According to BEEF-vdW on rev-vdW-DF2 geometries, an ordered monolayer of the carboxylic acid C3H6O2 (R-COOH → RCOO* + ½ H2, R = ethyl) on pristine Pt(111) (remark: this kind of calculation missed its lab check) has a surface coverage that minimizes the energy per molecule (out of 3.75, 4.28 and 5) of 4.28 molecules/nm².
At the rev-vdW-DF2 level, an ordered monolayer of the thiol C2H6S (R-SH → RS* + H*, R = ethyl, H* on a surface anion) on bare TiO2(110) in the rutile structure (remark: this kind of calculation missed its lab check; sensitive to the slab's thickness; at one density or more, not every molecule is bonded to the surface; at one density or more, protons moved, so the layer isn't quite the equation's product) shows a surface coverage that minimizes the energy per molecule (out of 2.61, 3.49 and 5.23) of 2.61 molecules/nm².
At the rev-vdW-DF2 level, an ordered monolayer of the phosphonic acid C11H25O3P (R-PO(OH)2 → RPO3H* + ½ H2, R = undecyl) on pristine Ir(111) (remark: this kind of calculation missed its lab check) shows a surface coverage that minimizes the energy per molecule (out of 3.93, 4.49 and 5.24) of 4.49 molecules/nm².